DFT results

At the GGA-PBE level, scandium(III) nitride (space group P63/mmc, hexagonal) (started as P63/mmc) shows a near-Fermi-level density of states (DOS, window half-width ≈ 0.2 eV) of 0.080 states/eV per atom, a Hill-averaged shear modulus GH of 104.9 GPa, a VRH-averaged elastic modulus E of 265.4 GPa, an energy relative to the rock-salt phase of 255.5 meV per atom, a Poisson's ratio (Voigt–Reuss–Hill average) of 0.265 and a longitudinal wave velocity of the polycrystalline aggregate of 8.809 km/s.

According to MACE-MPA-0 (machine-learned potential), Li4Mg2SiSn (space group Cmm2, orthorhombic) has a bulk modulus K of 40 GPa.

According to r2SCAN+D3(BJ), Ga4NSb3 (space group P-4m2, tetragonal) has a computed band gap Eg of 0.00 eV.

According to GGA-PBE, Ge2Sn3SiN8 (space group Pm) has a conduction-band effective mass of 0.18 mₑ.

According to PBE+D3(BJ), titanium disulphide (space group P-3m1, trigonal) (+1.2% uniaxial strain along [1-100]) (remark: without LO-TO splitting) has a highest-frequency Γ mode without LO–TO splitting of 376 cm-1.

At the GGA-PBEsol level, FeNiB2 (space group Amm2, orthorhombic) (-1.5% biaxial strain in the (001) plane, other dimensions held) shows a computed band gap Eg of 0.00 eV.

According to GGA-PBE, Ga3AlP2As2 (space group Amm2) (+2.4% uniaxial strain along [010]) has a d_max from Al to its first coordination shell of 2.479 Å and an average transverse strain of -0.541 %.

At the r2SCAN+D3(BJ) level, Al8Te4Se3S (space group P3m1, trigonal) shows a hole effective mass mh* harmonically averaged over directions of 0.456 mₑ.

According to MACE-MPA-0 (machine-learned potential), layered lithium niobite (+1% biaxial strain in the (0001) plane, other dimensions held) has an E_strain of 2.969 meV per atom and an avg. in-plane stress (+ = tension) of 4.625 GPa.

According to GGA-PBEsol, ErHfC4 (space group Pmmm, orthorhombic) has a near-Fermi-level density of states (DOS, window half-width ≈ 0.2 eV) of 0.867 states/eV per atom, a spin polarization around the Fermi energy of -78.45 % and a largest local spin magnetic moment μ_spin of 2.351 μ_B.

At the PBE+D3(BJ) level, ordered InSe0.75S0.25 (space group P3m1, trigonal) shows an a-axis lattice constant of 3.999 Å, a cell length c of 16.48 Å, a calculated density of 5.298 g/cm3, a nearest-neighbor distance averaged over all atoms of 2.630 Å, a shortest Se–X distance (X in the first shell) of 2.650 Å and a d_max from Se to its first coordination shell of 2.653 Å.

According to MACE-MPA-0+D3(BJ) (machine-learned potential), CsRbPb2Br6 (space group P4/mmm, tetragonal) has a Hill-averaged shear modulus GH of 8.01 GPa, a VRH-averaged elastic modulus E of 21.36 GPa, a stiffness matrix element C11 of 48.53 GPa, a stiffness matrix element C12 of 7.93 GPa, a stiffness matrix element C13 of 7.69 GPa and a stiffness matrix element C33 of 48.69 GPa.

At the GGA-PBE level, a 2D sheet of vanadium(IV) selenide (+2.4% biaxial strain in its plane) (remark: not the ground state) shows a spin polarization around the Fermi energy of 8.95 %, a largest local spin magnetic moment μ_spin of 0.893 μ_B, an E_strain of 6.677 meV per atom and a mean normal membrane stress (tension positive) of 1.358 N/m.

According to DFT-LDA, 1T-HfS2 (space group P-3m1) (+3.38% shear strain between [1-100] and [0001]) (remark: doubtful) has a conduction-band effective mass of 0.51 mₑ.

According to GGA-PBEsol, a 2D sheet of nickel(IV) oxide has an ionization potential of 8.10 eV.

At the PET-OMAD-S (machine-learned potential) level, TaInS2 (space group P-6m2) (+1.5% uniaxial strain along [1-100]) shows a V/N of 20.3 Å³ per atom.